Bi₂STeI₂ in Pm, #6 by PET-OMat-S+D3(BJ) (machine-learned potential) -> VRH shear modulus G 8.39 GPa, E_Hill 21.70 GPa, polycrystalline Poisson's ratio ν (Hill average) 0.294
BaPt2As2 in I4/mmm by MACE-MPA-0 (machine-learned potential) -> VRH shear modulus G 30.05 GPa, E_Hill 80.83 GPa, elastic stiffness coefficient c11 121.3 GPa, elastic stiffness coefficient c12 60.70 GPa, elastic stiffness coefficient c13 68.49 GPa, elastic stiffness coefficient c33 149.7 GPa
Pd₂Co₃ in P3m1, #156 by EAM (force field) -> VRH shear modulus G 56.98 GPa, E_Hill 154.6 GPa, elastic stiffness coefficient c11 269.5 GPa, elastic stiffness coefficient c12 160.4 GPa, elastic stiffness coefficient c13 121.7 GPa, elastic stiffness coefficient c33 269.7 GPa
Cd₃BeS₂Te₂ in R3m, #160 by SevenNet-l3i5 (machine-learned potential) -> VRH shear modulus G 14.96 GPa, E_Hill 40.44 GPa, elastic stiffness coefficient c11 65.96 GPa, elastic stiffness coefficient c12 34.33 GPa, elastic stiffness coefficient c13 31.54 GPa, elastic stiffness coefficient c33 84.82 GPa
Hf3Zr3CoIn2 in P-62m by PET-OMat-S (machine-learned potential) -> VRH shear modulus G 48.61 GPa, E_Hill 125.3 GPa, elastic stiffness coefficient c11 160.7 GPa, elastic stiffness coefficient c12 78.06 GPa, elastic stiffness coefficient c13 65.15 GPa, elastic stiffness coefficient c33 156.1 GPa
Co₂Cu₂Cl₆IBr in P1, #1 by MACE-MPA-0 (machine-learned potential) -> VRH shear modulus G 3.58 GPa, E_Hill 8.83 GPa, highest Gamma-point phonon wavenumber of the calculated cell 300.8 cm-1, ΔH_mix relative to CuCoCl₃I (P1) and CuCoCl₃Br (P1) 1.124 meV per atom, polycrystalline Poisson's ratio ν (Hill average) 0.232, vL (polycrystal) 1.853 km/s
InSnRbCl₆ in P312, #149 by PET-OMAD-S (machine-learned potential) -> VRH shear modulus G 3.61 GPa, E_Hill 9.93 GPa, elastic stiffness coefficient c11 24.95 GPa, elastic stiffness coefficient c12 19.35 GPa, elastic stiffness coefficient c13 9.90 GPa, elastic stiffness coefficient c33 11.41 GPa
Ag₃RbTe₂ in C2/m, #12 by r2SCAN -> VRH shear modulus G 7.56 GPa, E_Hill 18.98 GPa, polycrystalline Poisson's ratio ν (Hill average) 0.256, vL (polycrystal) 2.141 km/s, transverse wave speed cT in a polycrystalline solid 1.226 km/s, Debye temperature from elastic constants 122.2 K
AuV₆ in R-3, #148 by PET-OMAD-S (machine-learned potential) -> VRH shear modulus G 44.98 GPa, E_Hill 124.5 GPa, elastic stiffness coefficient c11 241.7 GPa, elastic stiffness coefficient c12 154.4 GPa, elastic stiffness coefficient c13 145.9 GPa, elastic stiffness coefficient c33 243.3 GPa
Sr₂GeAs₂ in P2₁/c, #14 by PET-OMAD-S (machine-learned potential) -> VRH shear modulus G 25.22 GPa, E_Hill 62.62 GPa, highest Gamma-point phonon wavenumber of the calculated cell 267.8 cm-1, polycrystalline Poisson's ratio ν (Hill average) 0.241, vL (polycrystal) 3.878 km/s, transverse wave speed cT in a polycrystalline solid 2.264 km/s
InAuTe₂ in Pccm, #49 by PBEsol+D4 (remark: doubtful: it relaxed to a cell whose proportions differ from the given one's by over 8%) -> VRH shear modulus G 13.28 GPa, E_Hill 34.16 GPa, polycrystalline Poisson's ratio ν (Hill average) 0.286
CdGa2HfO6 in P-3m1 by PBEsol -> VRH shear modulus G 56.82 GPa, E_Hill 154.0 GPa, elastic stiffness coefficient c11 233.2 GPa, elastic stiffness coefficient c12 124.6 GPa, elastic stiffness coefficient c13 154.7 GPa
Cu₄Ag₂Pt in R3m, #160 by MACE-MPA-0 (machine-learned potential) -> VRH shear modulus G 42.91 GPa, E_Hill 115.6 GPa, elastic stiffness coefficient c11 211.1 GPa, elastic stiffness coefficient c12 102.5 GPa, elastic stiffness coefficient c13 79.27 GPa, elastic stiffness coefficient c33 196.7 GPa
PbBa₂Br₃I₃ in P-62m, #189 by PET-OMat-S+D3(BJ) (machine-learned potential) -> VRH shear modulus G 14.95 GPa, E_Hill 38.63 GPa, elastic stiffness coefficient c11 50.39 GPa, elastic stiffness coefficient c12 21.90 GPa, elastic stiffness coefficient c13 23.05 GPa, elastic stiffness coefficient c33 42.04 GPa
Ru₅Zr₄Sc in P4/mmm, #123 by PET-MAD-S 1.6 (machine-learned potential) -> VRH shear modulus G 66.67 GPa, E_Hill 172.4 GPa, elastic stiffness coefficient c11 313.0 GPa, elastic stiffness coefficient c12 57.07 GPa, elastic stiffness coefficient c13 50.69 GPa, elastic stiffness coefficient c33 309.2 GPa
NiZrGe half-Heusler by HSE06 -> VRH shear modulus G 90.83 GPa, E_Hill 227.2 GPa, elastic stiffness coefficient c11 270.8 GPa, elastic stiffness coefficient c12 92.69 GPa, elastic stiffness coefficient c44 92.04 GPa, polycrystalline Poisson's ratio ν (Hill average) 0.251